PET-OMAD-S (machine-learned potential) predicts that rhombohedral TaSi4C5 (R3m, rhombohedral) has a bulk modulus K of 209 GPa.
r²SCAN predicts that Mg4As2O9 (P-3) (at 6 GPa) has an electron effective mass of 0.41 m0.
LDA predicts that tetragonal GaBP2 (P-4m2, tetragonal) has a formation energy of -0.19 eV atom⁻¹.
r²SCAN gives orthorhombic LaTaO4 (Pmn2_1, orthorhombic) (remark: doubtful) a hole effective mass (harmonic mean over directions) of 1.635 m0.